compound & system & theory & result \\
\hline
polar orthorhombic (space group No. 29, Pca2_1) HfO2 containing Ta on 12.5% of cation sites and compensating cation-site vacancies on 3.12% of cation sites & fully relaxed, single Hf27Ta4O64 SQS & r²SCAN+rVV10 & mean Z* of Ta 6.34 e; mean Z* of Hf 5.23 e; mean Z* of O -2.60 e \\
monoclinic (P21/c) Hf0.5Zr0.5O2 with Ta on 6.25% of the cation sites and N on 3.12% of the anion sites & stress-free, one quasi-random Hf15Zr15Ta2O62N2 cell & r²SCAN+rVV10 & mean Z* of Ta 5.98 e; mean Z* of Hf 5.23 e; mean Z* of Zr 5.26 e; mean Z* of O -2.63 e; mean Z* of N -3.18 e \\